First-principles data

| crystal | symmetry | system | experiment | theory | calculated widest gap near the Fermi level [eV] | calculated gap between filled and empty levels [eV] |
|---|---|---|---|---|---|---|
| YAl5N6 | P3m1 | - | - | r2SCAN | 3.011 | 3.011 |
| Cd2SeTe | R3m | - | - | mBJ | 1.276 | 1.276 |
| HfZrSi2O8 | I-4 | - | - | PBE0 | 6.789 | 6.789 |
| HfZrS4 | P-3m1 | neutral point defect S_i, 36 atoms per supercell | - | PBE+D3(BJ) | 0.351 | 0.351 |
| Si5GeN8 | Pm | - | - | LDA | 3.881 | 3.881 |
| K3NaS2O8 | P-3m1 | Sr substituting for K (20-fold site), 1 in 9 | - | PBEsol | 5.144 | 0.000 |
| Ge3Si3N8 | R-3m | point defect S_N (next to 2 Ge and 2 Si), 1 in every 16 substituted | - | mBJ | 1.940 | 0.000 |
| SnGeSi2O8 | Cmm2 | point defect H_O (next to 1 Ge, 1 Si and 1 Sn), 6.25% H doping | - | r2SCAN | 2.292 | 0.000 |
| GeS | R3m | neutral point defect v_S, 32 atoms per supercell | undoped GeS (phase not stated): band gap 1.65 eV (indirect, bulk) | WC | 0.348 | 0.348 |
| YSc4GaN6 | P2/m | - | - | revPBE | 0.308 | 0.308 |
| InGa5P5As | P3m1 | neutral As-on-In antisite, 48-atom cell | - | HSE06 | 0.791 | 0.791 |
| TiNiSn | I-4m2 | point defect Ir_Ni, biaxial ε_∥ = +0.75% on (001), doping level 1/8 | - | vdW-DF2 | 0.358 | 0.000 |
| Ge2Si | P3m1 | neutral point defect Ge_Si (site 4 of 4), 48 atoms per supercell | - | PBE0 | 1.460 | 1.460 |
| GeSi3 | P3m1 | - | - | PBE | 0.346 | 0.346 |
| V2SiN2S2 | P-6m2 | (0001) biaxial strain ε_∥ = -2.4%, ordered-cell indexing | - | r2SCAN0 | 1.014 | 1.014 |
| CaMg2As2 | P-3m1 | - | - | HSE06 | 1.868 | 1.868 |